Calculated properties

bare Ir(111), Cl atom (bonded to Al, and to Ir of the surface; one of 2 alike) of intact adsorbed AlCl3, coverage 0.98 per nm² by r2SCAN+rVV10 => r(Cl-Al) 2.25 Å, length of the Cl-Ir bond to the substrate 2.46 Å, height z (z = 0 at the top heavy atom of the adsorbate-free surface) 2.5 Å
interstitial F in amorphous Ga-Zn oxide (Ga:Zn = 2:1), charge -1, as a fluoride ion, with F bonded to Zn at 1.98 Å, Ga at 2.21 Å, Ga at 2.24 Å by r2SCAN (remark: a learned potential made the glass) => ω<sub>max</sub> of the defect (harmonic, host fixed) 420 cm^-1, atoms-in-molecules (AIM) charge on that fluorine atom -0.81 e
interstitial O in the Nb(110) subsurface, areal oxygen concentration 1.6 nm⁻², lowest-energy configuration with the atom 2.15–4.3 Å below the surface by rev-vdW-DF2 (remark: this method missed its lab check on pure metals) => O incorporation energy referenced to gaseous H<sub>2</sub>O minus H<sub>2</sub> (negative means exothermic) -1.70 eV, energy relative to the adsorbed state O* 0.79 eV
alpha-quartz SiO<sub>2</sub> (space group P3<sub>2</sub>21, No. 154), O-site As, spin-polarized, total moment 1 μB at charge state 0 and 0 μB at charge state -1 by DD-r2SCAN (remark: a lower state was found) => (0/-) level relative to the valence band maximum 6.95 eV, (0/-) level's depth below the conduction band minimum 3.63 eV
wurtzite AlN (space group P6<sub>3</sub>mc, No. 186), Al-site La, electrically neutral by PBEsol (remark: from a small supercell, whose images affect the defect strongly) => on-site IFC of La (softest axis) 19.2 eV/Å², on-site force constant of La along the intermediate principal axis 19.3 eV/Å², maximum principal value of the onsite force-constant tensor Φ<sub>ii</sub> of the lanthanum atom 19.3 eV/Å²
Al substituted for W at the (211) twin boundary of C11b-type WSi<sub>2</sub>, one solute per 0.85 nm² of boundary area by RPBE (remark: not checked against measurements) => Rice-Wang change in work of separation per solute atom, solute at its most stable site on either fracture surface (negative if embrittling) -1.80 eV
Al<sub>5</sub>W (space group P6<sub>3</sub>22, No. 182), native W interstitial by RPBE + transition-state theory with r2SCAN vibrations (remark: the same calculation in r2SCAN missed its lab check on diffusion in compounds; its lowest form is W on Al's site plus Al interstitial; a lower path may exist; may depend on the cell's size) => log10 of the defect diffusion coefficient along the c axis in cm²/s at 300 °C -11.0
β-Si3N4(0001) with 6.0 NH2 and 6.0 NH per nm², C atom (bonded to 3 H and Al; one of 2 alike) of intact adsorbed AlHMe2, coverage 0.67 per nm² by HSE06 ΔSCF on r2SCAN+rVV10 geometries (remark: not checked against measurements) => core-level C 1s binding-energy shift (relative to C bonded to 3 H and Al in gaseous AlHMe2) -2.52 eV
α-AlF<sub>3</sub> (11-20) surface, ligand transfer F* + HCl → Cl* + HF, which hands Cl to a top Al atom (originally bonded to 5 F), 1.39 nm² surface cell by r2SCAN+rVV10 => zero-point vibrational energy correction to the barrier from the adsorbed state -0.06 eV, ZPE correction to E<sub>TS</sub> (referenced to separated reactants) 0.01 eV, zero-point correction to the adsorption energy before reaction 0.06 eV, ZPVE correction to ΔE<sub>rxn</sub> (separated products relative to separated reactants) 0.04 eV
H segregated to the coincidence interface between Ru(0001) and TiN(001), 1 solute per 1.01 nm², 16:11 surface unit cell match, twist angle 4.3°, TiN strain 3.1% and -0.2% by RPBE (remark: not checked against measurements; an idealized interface, with no sites tried inside the TiN) => minimum segregation energy over all sites, relative to an interstitial site in bulk Ru (negative if bound) -0.13 eV
otherwise H-covered Si(001)-2×1 with unrebonded SB steps, reaction CH3* + H* → CH4(g) (recombinative desorption) at two neighbouring atoms of a step's edge (Si-CH3 and Ge-H), 4.73 nm² cell by rev-vdW-DF2//r2SCAN+rVV10 (remark: r2SCAN+rVV10 missed its lab check on barriers; a spin crossing wasn't calculated; a state with two lone dangling bonds may have a lower, spin-polarized form) => activation energy 2.49 eV
H<sub>3</sub>O⁺-promoted hydrolysis of the Si–N bond of the Si3N4 model cluster Si(NHSiH<sub>3</sub>)(NH<sub>2</sub>)<sub>2</sub>-NHSiH<sub>3</sub> in water, 3 additional explicit water molecules, 1 M etchant, associative pathway, not the lowest path found by LC-ωPBE-D3(BJ)/SMD//B3LYP-D4 (remark: this method missed its lab check; ωB97M-V's Si-N barriers are far below those from measured etch rates) => Gibbs free energy barrier at 25 °C (largest rise from the reactants or any preceding minimum) 74.2 kJ/mol